## α-cristobalite SiO₂(101) slab bearing 4.9 single silanols (≡Si-OH) per square nanometer of surface, band of the bend of CH bonded to two C and Ru (mixed with the wag of CH2 bonded to two C; the 3rd highest in wavenumber of 8 such; one mode per cell) at the reacting site after the step Ru(chd)(CO)3 → Ru(chd)(CO)2* + CO (chd = 1,3-cyclohexadiene), computational cell 1.6 nm² in area
rev-vdW-DF2 results
remark: not checked against measurements; the product may have lower forms
infrared intensity per cell for polarization perpendicular to the surface: 0.2 km/mol